When a neutral nitrogen vacancy defect (site 2 of 3) in Zr7CN6 [C2/m, monoclinic] (42-atom simulation cell, with respect to the elemental phases) is calculated with r²SCAN, the energy of formation is 3.39 eV.
We ran GGA-PBEsol on the (001) surface of CaCo4Sn6 [I-42m] (9.3 Å film) and found that its D(E) averaged from about 0.2 eV below to about 0.2 eV above E_F is 0.470 states/eV per atom.
We ran r²SCAN+D3(BJ) on a neutral Al vacancy (next to 4 As) in Al6PAs5 [C222] (48-atom cell) and found that its net spin magnetic moment per cell is 3 μB and its largest atomic spin magnetic moment is 0.343 μB.
When Al4SbP3 [P-43m, cubic] is calculated with PET-MAD-S 1.6 (machine-learned potential), the average volume per atom is 22.6 Å³ per atom.
When a Ru2BiO6(11-20) slab [P-31m, trigonal] (d_slab = 7.8 Å) is calculated with HSE, the D(E) averaged from about 0.2 eV below to about 0.2 eV above E_F is 0.217 states/eV per atom.
We ran PET-OMat-S (machine-learned potential) on a neutral phosphorus antisite on the germanium site in tetragonal GeP (P-rich environment, 32 atoms per supercell) and found that its energy of formation is 0.38 eV.
We ran MS-B86bl on a lead-for-aluminum substitution (next to 6 Al, 3 Co, 4 Ir and 1 Pt) in Ir2Co2PtAl5 [P-1, triclinic] (1/15 substitution) (remark: doubtful: it includes the strain energy of another functional's geometry) and found that its energy of substitution is 4.14 eV.
We ran BEEF-vdW on TaMo2Si6 [C2/m, monoclinic] and found that its D(E) averaged from about 0.2 eV below to about 0.2 eV above E_F is 0.300 states/eV per atom.